First-principles data

compound & symmetry & functional & ε′(633 nm) & imaginary permittivity ε″ at 633 nm \\
\hline
LiSrMgSn₂ & I4̄m2, tetragonal & r2SCAN meta-GGA & 4.4 & 20 \\
Ba₂InGa₄Sn₃ & P4̄m2, tetragonal & r2SCAN meta-GGA & 6.9 & 27 \\
Ga₄Bi₃As & R3m, rhombohedral & r2SCAN+rVV10 & 9.5 & 14 \\
Y₂CuSi₃ & P6/mmm, hexagonal & r2SCAN meta-GGA & 2.8 & 26 \\
Ca₂Pd₄Si₃ & Cmce, orthorhombic & r2SCAN meta-GGA & -6.2 & 15 \\
CrNi₉In₂ & P4/mmm, tetragonal & r2SCAN meta-GGA & -16 & 25 \\
HfZn₂Ga₅ & C2/m, monoclinic & r2SCAN meta-GGA & -6.7 & 38 \\
Ca₄AgAuN₂ & Amm2, orthorhombic & r2SCAN meta-GGA & 2.7 & 15 \\
TiCoGe & P6̄2m, hexagonal & r2SCAN meta-GGA & 18 & 28 \\
SrMg₂AuSn & I4mm, tetragonal & r2SCAN meta-GGA & 0.90 & 24 \\
MgNb4Ir5 & P4/mmm & r2SCAN meta-GGA & 11 & 26 \\
CuPtPSe₂ & Cmc2₁, orthorhombic & r2SCAN meta-GGA & 14 & 18 \\
MgAu₆Zn₆ & P6/mmm, hexagonal & r2SCAN meta-GGA & -23 & 23 \\
Zr₂Ta₃Fe & P6₃/mmc, hexagonal & r2SCAN meta-GGA & -3.6 & 27 \\
Ta6FeGa2 & P-62m & r2SCAN meta-GGA & 1.6 & 25 \\
La₆Zn₂Al & Immm, orthorhombic & r2SCAN meta-GGA & -12 & 22 \\
CaZnAl₃ & I4̄m2, tetragonal & r2SCAN meta-GGA & 6.5 & 31 \\
BaScAs & P4/nmm, tetragonal & r2SCAN+rVV10 & 5.2 & 4.5 \\
SrIr₄Sn₆ & I4̄2m, tetragonal & r2SCAN meta-GGA & 19 & 9.9 \\
ZrCo₄Pt & F4̄3m, cubic & r2SCAN meta-GGA & -3.9 & 17 \\
La₃Ni₂Cu₂Si₄ & Immm, orthorhombic & r2SCAN meta-GGA & 2.7 & 12 \\
YAgAu₂ & Pmmn, orthorhombic & r2SCAN meta-GGA & -12 & 12 \\
Rh₈Ir & I4/mmm, tetragonal & r2SCAN meta-GGA & -40 & 35 \\
Rh₂RuIrSe₈ & P2/m, monoclinic & r2SCAN meta-GGA & 16 & 12 \\